Simulation summary

c-BN, vacancy-C pair (V_B–C_N), charge 0, spin 1, about C3v symmetry, nucleus: N with 4 B at 1.56 to 1.58 Å, 2.47 Å from the atom with the most spin, mean of 3 alike
functional: DD-PBE0 on HSE06 geometries
isotropic ¹⁴N hyperfine coupling a: 2.85 MHz
axial ¹⁴N hyperfine coupling b (A∥ = a + 2b): 1.11 MHz
quadrupole coupling eQVzz/h of ¹⁴N: 0.23 MHz
net spin on the atom (in its Voronoi cell): 0.034 electrons

wurtzite GaN, Fe-Al pair (Fe_Ga–Al_Ga), charge 0, spin 5/2, about C1 symmetry, nucleus: N with 3 Ga at 1.95 Å and 1 Fe at 1.97 Å, 1.97 Å from the atom with the most spin
functional: hybrid DFT (HSE06)
isotropic ¹⁴N hyperfine coupling a: 5.10 MHz
axial ¹⁴N hyperfine coupling b (A∥ = a + 2b): 0.97 MHz
quadrupole coupling eQVzz/h of ¹⁴N: -0.75 MHz
field-gradient asymmetry η: 0.02
net spin on the atom (in its Voronoi cell): 0.164 electrons
net s spin on the atom (in its PAW sphere): 0.010 electrons

wurtzite AlN (space group P63mc, #186), Ga-Ca pair (Ga_Al–Ca_Al), charge +1, spin 1, about C1 symmetry, nucleus: N with 3 Al at 1.91 to 1.94 Å and 1 Ca at 2.23 Å, 3.75 Å from the atom with the most spin
functional: r2SCAN on HSE06 geometries
remark: in a test radical the isotropic part was over 25% off the all-electron value
isotropic ¹⁴N hyperfine coupling a: 20.6 MHz
axial ¹⁴N hyperfine coupling b (A∥ = a + 2b): 16.7 MHz